baddeleyite (zirconium oxide), C–La complex (CO–LaZr), net charge +3, at the O lattice position having 3 Zr atoms 2.05 to 2.16 Å away by r2SCAN (remark: such values missed their lab check, which had only other elements) -> ΔEB(Zr 3d) w.r.t. perfect bulk (initial-state approx., 1 atom, 2.7 Å from defect center) 0.60 eV, ΔEB(Zr 3d) w.r.t. perfect bulk (initial-state approx., 1 atom, 3.2 Å from defect center) 0.78 eV, ΔEB(Zr 3d) w.r.t. perfect bulk (initial-state approx., 1 atom, 3.3 Å from defect center) 0.40 eV
N adatom on Si-terminated NbSi2(10-12) at an N precoverage of 2.0 nm⁻², surface cell area 1.53 nm² by rev-vdW-DF2 (remark: this method missed its lab check on clean surfaces; the surface itself rearranges; the search may have missed a lower arrangement of the layer) -> ΔE_form (ref. NH3(g) and H2(g)) -0.34 eV, change in adsorption energy relative to the clean surface (positive = weaker binding) 0.06 eV
nucleophilic cleavage of the Si–Cl bond in Si(SiH3)3–Cl (a cluster model for Si following a halogen etch) by the F⁻ anion in aqueous media, explicit solvation by 2 further H2O, 1 mol dm⁻³ etchant, by an associative mechanism by PBE0-D3(BJ)/SMD//B3LYP-D4 (remark: this method missed its lab check; rough, as its top isn't a saddle) -> ΔG‡ at 25 °C (maximum rise in G from the reactants or any prior minimum) 31.2 kJ/mol, base-10 logarithm of the per-bond Eyring rate in s⁻¹ at 25 °C and an etchant concentration of 1 mol L⁻¹ 7.3
zinc at the (21-31) twin interface in hexagonal close-packed ruthenium, sitting substitutionally on Ru positions, solute excess counted as 1.07 solute atoms per nm² by PBEsol + Landauer transport (remark: the same calculation in r2SCAN missed its lab check on pure metals' clean boundaries; may not be converged) -> segregation-induced change in GB specific resistance 0.049 fΩ m², RA product 0.816 fΩ m², mean electron reflection probability 55.2 %, area-normalised Landauer conductance, G/A 0.6766 ×10¹⁵ S/m²
hexagonal lanthanum(III) oxide, Al–vacancy complex (AlLa–VO), charge +2, at a 6-fold site of O, 4-fold site of O and a 4-fold site of O, C1 symmetry, local vibrational mode: the 3rd highest of 4, mainly a stretch of O-Al by r2SCAN (remark: its lab check passed, but had no case like this) -> ¹⁶O → ¹⁸O isotope shift of the harmonic frequency for an O atom 1.81 Å from the defect Al atom -14.8 cm^-1
zincblende gallium(III) phosphide in F-43m, Rh atom occupying a Ga lattice site (RhGa), most stable configuration of each charge state by HSE06 (remark: the spin is unsure; not checked against measurements) -> (+/0) donor level above the valence band 0.51 eV, shift per unit pressure of the (+1/0) defect level measured from the valence band edge, ET − EV -16 meV/GPa, pressure coefficient of EC − ε(+1/0) -4 meV/GPa
a shorted capacitor of polar (Pca21) ZrO2 (111) between Ag(111) electrodes, 6 cation planes thick, fcc Ag strained to fit the film, abrupt single-domain model, polarization counted from cubic fluorite by r2SCAN+rVV10 (remark: not checked against measurements) -> minimum principal strain of the electrode matched to the film (tensile positive) -6.2 %, maximum principal strain of the electrode matched to the film (tensile positive) -3.7 %
uncoated wurtzite-phase ZnO (10-10), ordered monolayer of the amine C12H27N (R-NH2 → RNH2*, R = dodecyl), 1-molecule cell, 2.98 molecules/nm² by rev-vdW-DF2 -> tail gauche bond count 0 per cell, avg. no. of bonds to substrate 1 per molecule, N–Zn adsorption bond length (N of the molecule, Zn of the surface) 2.06 Å
NH2NH(a) → NH2N(a) + H(a) on the Rh(100) facet by rev-vdW-DF2 -> breaking N-H bond distance at the TS 1.39 Å, ν_imag of the transition state (magnitude, slab frozen) 1149 cm^-1, net Bader charge of the adsorbate at the transition state -0.22 e, zero-point energy correction to the forward activation energy -0.25 eV
otherwise clean Si0.25Ge0.75(001)-2×1, band of the Si-H stretch of SiH bonded to three Ge (one mode per cell) at the reacting site before the step H* + H* → H2(g) (at neighbouring atoms of two dimers in one row (Si-H and Si-H)), 2.5 nm² cell by PBEsol (remark: not checked against measurements; rough, from few k-points) -> IR intensity per cell summed over both in-plane directions 28 km/mol
the transition state of the gas-phase protolysis SiHCl2OCH3 + CH3OH → SiCl2(OCH3)2 + H2, singlet path by ωB97X-D3(BJ) -> imaginary frequency ν‡ (absolute value) 1312 cm^-1, Si–H bond length (additional bond between the reactants) 1.85 Å, Mayer bond order of the additional Si–H bond between the two reactants 0.19, net charge of the first reactant fragment from Hirshfeld population analysis -0.15 e
low-density non-crystalline InGaZnO4 (mass density 4.75 g/cm³), O atom (neighbours Ga at 1.82 Å (which has 4 O), Ga at 1.83 Å (4 O); 3.11 Å from the defect) at an O vacancy (charge 0; the missing O was bonded to 2 In, 1 Ga and 1 Zn; nearest metals Ga at 2.0 Å, Zn at 2.5 Å, In at 2.6 Å, In at 2.9 Å and Zn at 3.3 Å), 1 eV smearing, energy calibration from the experimental ZnO peak position by LAK with a full core hole on r2SCAN geometries (remark: not checked against measurements; a learned potential made the glass) -> height of the only peak in the O K-edge absorption cross-section 1.01 Mb
gaseous GeOCl, name: chlorooxogermanium by binary-encounter-Bethe (BEB) theory on G0W0 levels//ωB97X-D3(BJ) (remark: this method missed its lab check) -> maximum total ionisation cross section by electron impact 8.17 Å²
product complex of the gas-phase ligand exchange Rh(acac)(cod) + SiCl4 → Rh(cod)Cl + SiCl3OC(CH3)(CHC(CH3)(O)), singlet; acac: acetylacetonate, cod: 1,5-cyclooctadiene by ωB97X-D3(BJ) -> r(Rh–O) of the scissile bond 4.12 Å, bond order (Mayer) of the Rh–O bond broken on going from reactants to products 0.00, r(Si–Cl) of the scissile bond 2.40 Å, bond order (Mayer) of the Si–Cl bond broken on going from reactants to products 0.58, Rh-Cl bond distance (bond that forms during the reaction) 2.40 Å, Rh-Cl Mayer bond order (bond formed by the reaction) 0.47
clean Cu(100) surface, surface Cu atom (bonded to 8 Cu, and to C and Mo of the adsorbate; 0.1 Å above the adsorbate-free surface's top heavy atom; one of 4 alike) beside reacted Mo(CO)6 (split into C5MoO5 (on Cu) and CO (on Cu)), areal coverage of 0.99 per square nanometer by RPBE ΔSCF on r2SCAN+rVV10 geometries (remark: its lab check passed, but had no case like this; other products may be lower) -> EB(Cu 2p3/2) (EF = 0, calibrated to one experimental line) 932.78 eV, ΔBE(Cu 2p3/2) vs. the substrate peak -0.03 eV
GaAs:P (F-43m, N_P = 6.9×10²⁰ cm⁻³, 3.12% of As sites), periodic dopants in charge state q = 0, undoped lattice parameters from r2SCAN, w/o SOC by r2SCAN (remark: not checked against measurements) -> conduction valley offset ΔEL from the band edge (undoped host) 0.409 eV, conduction valley shift (EL − Ec)_doped − (EL − Ec)_undoped -0.004 eV